According to HSE06 on r2SCAN geometries, Ga on Si's site at the C core of the 30° Shockley partial in SiC in F-43m (Burgers vector 1/6⟨112⟩, line along ⟨110⟩, glide plane (111), core structure: glide set, with its core atoms paired along the line, one defect per 12.3 Å of line) (remark: not checked against measurements) has an equilibrium charge state q at the dislocation core for E_F = E_VBM + E_g/2 of -1 e, an equilibrium charge state q in the bulk for E_F = E_VBM + E_g/2 of -1 e, a charge transition level ε(0/-1) at the dislocation core, relative to the bulk VBM of 0.90 eV and a Fermi level above the bulk VBM at which the defect in the bulk changes between charge states 0 and -1 of 0.25 eV.

According to r2SCAN, an O atom (bonded to 3 Ga; 2.84 Å from the defect) at an O vacancy holding one H (charge +1; as H on metal; the missing O was bonded to 3 Ga; nearest metals Ga at 1.9 Å, Ga at 2.2 Å, Ga at 2.2 Å, Ga at 3.2 Å and Ga at 3.4 Å) in amorphous Ga2O3 (remark: not checked against measurements; a learned potential made the glass; without the cell's charged background, about 0.2 eV higher per unit of positive charge; with the core hole its sign may differ) has an O 1s XPS binding energy shift (initial-state approximation) referenced to the mean of all O sites in the defect-free film of -0.01 eV and an initial-state O 1s core-level binding energy shift relative to the same atom in the defect-free structure of -0.12 eV.

According to ωB97X-D3(BJ), the TS for the homogeneous vapor-phase exchange of ligands that converts TiF₄ and GeH₄ into TiHF₃ and GeH₃F (singlet path) has an incipient Ge–F bond distance of 1.99 angstrom and a Mayer bond order (MBO) of the Ge–F bond being formed of 0.41.

According to B3LYP-D4/C-PCM with 12 explicit outer waters, [RuI₂(H₂O)₄]+ in water (octahedral, doublet) has an average Ru–I bond length of 2.775 angstrom, an average Ru–OH₂ bond length of 2.040 angstrom, a number of hydrogen bonds donated to outer-sphere water molecules of 7 and a number of H-bonds accepted by the solute from the outer waters of 1.